compound & system & functional & remark & result \\
\hline
α-quartz SiO2(0001) with 9.7 geminal silanols per nm² & etch step (*O)SiF3 + H2O(g) → *OH + SiF3(OH)(g) (H2O breaking the last Si-O back bond; once the site has reacted with 1 HF), 1.44 nm² cell & ωB97M-V//r2SCAN+rVV10 & r2SCAN+rVV10 missed its lab check on barriers & Ea from the adsorbed state 1.33 eV; energy of the transition state relative to the isolated reactants 0.94 eV; activation energy of the reverse reaction, measured from the adsorbed products 1.26 eV; overall barrier including desorption (largest rise from any state to a later one) 1.33 eV \\
Si(100)-(2×1), with one F on each dimer atom & etch step (*Ge)2SiF2 → the surface without it + SiF2(g) (SiF2 leaving; once the site has reacted with 1 F2; Ge in place of two of the site's Si neighbours), 1.18 nm² cell & rev-vdW-DF2//r2SCAN+rVV10 & r2SCAN+rVV10 missed its lab check on barriers; a higher saddle may lie on the way; the saddle covers only part of the step & forward activation energy 2.04 eV; activation energy of the reverse reaction, measured from the adsorbed products 0.28 eV; overall barrier including desorption (largest rise from any state to a later one) 2.21 eV \\